Computed values

gaseous Ni(PF3)4⁺ (doublet, cation of: tetrakis(trifluorophosphine)nickel) was studied in ωB97X-D3(BJ), where its minimum Ni–P distance between central atom and ligand equals 2.236 Å, its largest Ni–P separation between centre and ligand equals 2.246 Å, its P-Ni-P bond angle (min.) equals 98 deg and its maximum P-Ni-P angle equals 119 deg.